reduced-density amorphous InGaZnO4 (ρ = 5.24 g cm⁻³), O atom (bonded to 2 In and 1 Zn; 3.65 Å from the defect) at an O vacancy (charge 0; the missing O was bonded to 1 In, 1 Ga and 1 Zn; nearest metals Zn at 1.7 Å, In at 1.7 Å, Ga at 2.8 Å, In at 3.1 Å and Ga at 3.3 Å) / LAK on r2SCAN geometries (remark: such values missed their lab check; a learned potential made the glass; the sign means little, as η is near 1) / C_Q(¹⁷O): 4.01 MHz